crystal	system	functional	remark	result
a free-standing (101) film of 12 cation layers cut from polar orthorhombic (Pca21) Hf0.5Zr0.5O2	polar axis c, Hf and Zr in alternate planes, with 1 × (OH⁻ added on the positive face and H⁺ added on the negative face) per 37 Å² cell	r2SCAN+rVV10	not checked against measurements	effective coordination number (ECoN) of cation layer 7 from the positive polar face 6.8; effective coordination number (ECoN) of cation layer 8 from the positive polar face 6.8; effective coordination number (ECoN) of cation layer 9 from the positive polar face 6.8; effective coordination number (ECoN) of cation layer 10 from the positive polar face 6.8; effective coordination number (ECoN) of cation layer 11 from the positive polar face 6.5; effective coordination number (ECoN) of cation layer 12 from the positive polar face 5.0
M-phase (P21/c) HfO2 (110) film with 8 layers of metal ions and vacuum on both sides	with 3 HCl taken up on each face per 38 Å² cell	r2SCAN+rVV10	not checked against measurements; some molecules are loosely bound and turn easily; sensitive to the arrangement of H	effective CN in cation plane 7, counted from the surface of higher vacuum energy 6.8; effective CN in cation plane 8, counted from the surface of higher vacuum energy 6.1
a free-standing (011) film of 8 cation layers cut from polar orthorhombic (Pca21) ZrO2	polar axis c, with 1 × (NH2⁻ added on the positive face and H⁺ added on the negative face) per 38 Å² cell	r2SCAN+rVV10	not checked against measurements	effective coordination number (ECoN) of cation layer 7 from the positive polar face 6.8; effective coordination number (ECoN) of cation layer 8 from the positive polar face 5.3